DFT results

compound  symmetry  case  functional  remark  result
yttrium hafnium nitride Y4HfN5  #87  -  r2SCAN+SOC  doubtful: it includes the strain energy of another functional's geometry  energy of formation -1.98 eV per atom
LaZn3Si  I4mm  (100) surface, 6.2 Å film  HSE06 hybrid DFT  -  density of states within about 0.2 eV of the Fermi level 0.366 states/eV per atom
Si5C3  #121  Sb_{Si} (4-fold site), doped with 2.5% antimony  optPBE-vdW  -  calculated gap between filled and empty levels 0.000 eV
strontium calcium magnesium oxide SrCaMg4O6  #12  -  mBEEF  -  volume 11.9 Å³ per atom
Sc3ZrGe2C2  #156  Hf_{Sc} (site 1 of 3), sublattice concentration 1/12  HSE06 hybrid DFT  -  density of states within about 0.4 eV of the Fermi level 0.204 states/eV per atom
intermetallic V6Mo2Mn  #12  (001) facet, 6.3 Å thick film  HSE06 hybrid DFT  doubtful: it includes the strain energy of another functional's geometry  surface energy 3.27 J/m²
niobium molybdenum germanide Nb6Mo5Ge  #71  (001) facet, 13.5 Å thick film  HSE03  -  work function 4.77 eV
barium nickel fluoride Ba2NiF6  #164  -  PET-OMat-S (machine-learned potential)  -  elastic constant C44 29.55 GPa; Poisson's ratio (Hill average) 0.307; longitudinal speed of sound in a polycrystal 4.485 km/s; transverse speed of sound in a polycrystal 2.366 km/s; elastic Debye temperature 319.4 K
intermetallic Hf5Pd3  #123  -  r2SCAN+SOC  doubtful: it includes the strain energy of another functional's geometry  energy of formation -0.53 eV per atom
potassium nickel bromide K2NiBr5  #107  Vac_{Ni}^{0}, supercell size: 32 atoms  HSE06 hybrid DFT  -  calculated widest gap near the Fermi level 0.732 eV; net spin moment of the cell 4 μB
Cd5Zn5S8Se2  Cm  neutral Se vacancy (site 2 of 2), 40-atom cell  HSE06 hybrid DFT  -  calculated widest gap near the Fermi level 2.064 eV; calculated gap between filled and empty levels 2.064 eV
BaGa4O7  C2/c  neutral Ga vacancy (site 2 of 2), 24-atom cell  DFT-LDA  -  net spin moment of the cell 3 μB; largest spin moment on one atom 0.656 μB